Simulation summary

r2SCANh run on KLaHf2O6 (space group I-42m) finished: calculated direct band gap = 5.453 eV
r2SCAN meta-GGA run on La2Y2Lu2O9 (space group P3m1), -2.4% uniaxial strain along [0001] finished: calculated direct band gap = 4.193 eV